| crystal | system | functional | effective coordination number of La | mean bond length of La [Å] | effective coordination number of Hf | mean bond length of Hf [Å] | effective coordination number of O | mean bond length of O [Å] |
|---|---|---|---|---|---|---|---|---|
| polar orthorhombic (Pca21) HfO2 with La on 6.25% of the cation sites and compensating vacancies on 1.56% of the O sites | clamped to the polar phase's (111) plane at +2% biaxial strain, in its own lowest orientation, one quasi-random Hf30La2O63 cell | r²SCAN+rVV10 | 6.5 | 2.406 | 6.5 | 2.137 | 3.3 | 2.144 |